Calculated properties

formula & symmetry & theory & result \\
\hline
LaSc2Mg & Immm & r²SCAN & principal EFG component V$_{zz}$ at the La site -10.7 ×10²¹ V/m²; η$_{Q}$(La) 0.71; La quadrupolar coupling constant C$_{Q}$ (absolute value) 53.5 MHz; highest La NQR frequency 10.8 MHz; principal EFG component V$_{zz}$ at the Sc site 1.45 ×10²¹ V/m²; η$_{Q}$(Sc) 0.11 \\
Sr$_{3}$CaSe$_{4}$ & #123 & r2SCAN+rVV10 & principal EFG component V$_{zz}$ at the Ca site -0.85 ×10²¹ V/m²; η$_{Q}$(Ca) 0.00; Ca quadrupolar coupling constant C$_{Q}$ (absolute value) 0.843 MHz; highest Ca NQR frequency 0.181 MHz \\
Ba$_{2}$RhSbN & #123 & r2SCAN+rVV10 & principal EFG component V$_{zz}$ at the Ba site 12.8 ×10²¹ V/m²; η$_{Q}$(Ba) 0.30; Ba quadrupolar coupling constant C$_{Q}$ (absolute value) 72.8 MHz; highest Ba NQR frequency 37.0 MHz; principal EFG component V$_{zz}$ at the Rh site -16.9 ×10²¹ V/m²; η$_{Q}$(Rh) 0.00 \\
SrCaLa2Ru & P4/mmm & r²SCAN & principal EFG component V$_{zz}$ at the Ru site -11.4 ×10²¹ V/m²; η$_{Q}$(Ru) 0.00; Ru quadrupolar coupling constant C$_{Q}$ (absolute value) 127 MHz; highest Ru NQR frequency 38.2 MHz \\
Hg$_{4}$OF$_{6}$ & #186 & r²SCAN & principal EFG component V$_{zz}$ at the O site 1.97 ×10²¹ V/m²; η$_{Q}$(O) 0.00; O quadrupolar coupling constant C$_{Q}$ (absolute value) 1.22 MHz; highest O NQR frequency 0.366 MHz \\
C10H9BrO2 & P-1 & r2SCAN+rVV10 & principal EFG component V$_{zz}$ at the Br site 73.3 ×10²¹ V/m²; η$_{Q}$(Br) 0.04; Br quadrupolar coupling constant C$_{Q}$ (absolute value) 547 MHz; highest Br NQR frequency 274 MHz \\
Yb₂MnH₆ & Fm3̄m & r²SCAN & principal EFG component V$_{zz}$ at the Yb site 0.00 ×10²¹ V/m²; principal EFG component V$_{zz}$ at the Mn site 0.00 ×10²¹ V/m²; principal EFG component V$_{zz}$ at the H site 0.68 ×10²¹ V/m²; η$_{Q}$(H) 0.00; H quadrupolar coupling constant C$_{Q}$ (absolute value) 0.047 MHz; highest H NQR frequency 0.035 MHz \\
TiNb2Ir9 & P4/mmm & r²SCAN & principal EFG component V$_{zz}$ at the Ti site 0.20 ×10²¹ V/m²; η$_{Q}$(Ti) 0.00; Ti quadrupolar coupling constant C$_{Q}$ (absolute value) 1.21 MHz; highest Ti NQR frequency 0.259 MHz \\
barium hexafluorotitanate (BaTiF$_{6}$) & #166 & r²SCAN & principal EFG component V$_{zz}$ at the Ba site 5.65 ×10²¹ V/m²; η$_{Q}$(Ba) 0.00; Ba quadrupolar coupling constant C$_{Q}$ (absolute value) 32.2 MHz; highest Ba NQR frequency 16.1 MHz; principal EFG component V$_{zz}$ at the Ti site -1.50 ×10²¹ V/m²; η$_{Q}$(Ti) 0.00 \\
YNb2Ga2 & I4/mmm & r²SCAN & principal EFG component V$_{zz}$ at the Ga site -3.10 ×10²¹ V/m²; η$_{Q}$(Ga) 0.00; Ga quadrupolar coupling constant C$_{Q}$ (absolute value) 12.8 MHz; highest Ga NQR frequency 6.41 MHz \\
CuMn$_{2}$O$_{6}$ & #162 & r2SCAN+U & principal EFG component V$_{zz}$ at the Cu site -6.42 ×10²¹ V/m²; η$_{Q}$(Cu) 0.37; Cu quadrupolar coupling constant C$_{Q}$ (absolute value) 34.2 MHz; highest Cu NQR frequency 17.5 MHz; principal EFG component V$_{zz}$ at the Mn site -0.64 ×10²¹ V/m²; η$_{Q}$(Mn) 0.74 \\
Cr$_{2}$Mn$_{5}$N$_{2}$ & #12 & r²SCAN & principal EFG component V$_{zz}$ at the Cr site -5.46 ×10²¹ V/m²; η$_{Q}$(Cr) 0.08; Cr quadrupolar coupling constant C$_{Q}$ (absolute value) 19.8 MHz; highest Cr NQR frequency 9.91 MHz; principal EFG component V$_{zz}$ at the N site -1.61 ×10²¹ V/m²; η$_{Q}$(N) 0.21 \\
C$_{6}$H$_{6}$AgNO$_{3}$S & #14 & r2SCAN+rVV10 & principal EFG component V$_{zz}$ at the S site -1.92 ×10²¹ V/m²; η$_{Q}$(S) 0.35; S quadrupolar coupling constant C$_{Q}$ (absolute value) 3.21 MHz; highest S NQR frequency 1.64 MHz \\
La$_{3}$Cu$_{4}$Ga$_{2}$ & #12 & r²SCAN & principal EFG component V$_{zz}$ at the Ga site 6.22 ×10²¹ V/m²; η$_{Q}$(Ga) 0.52; Ga quadrupolar coupling constant C$_{Q}$ (absolute value) 25.7 MHz; highest Ga NQR frequency 13.4 MHz \\
Sr$_{6}$MgZn$_{5}$ & #65 & r²SCAN & principal EFG component V$_{zz}$ at the Mg site 0.20 ×10²¹ V/m²; η$_{Q}$(Mg) 0.76; Mg quadrupolar coupling constant C$_{Q}$ (absolute value) 0.962 MHz; highest Mg NQR frequency 0.265 MHz \\
Ba$_{2}$IrZn$_{3}$Sn$_{4}$ & #115 & r²SCAN & principal EFG component V$_{zz}$ at the Ba site -2.16 ×10²¹ V/m²; η$_{Q}$(Ba) 0.96; Ba quadrupolar coupling constant C$_{Q}$ (absolute value) 12.3 MHz; highest Ba NQR frequency 7.05 MHz \\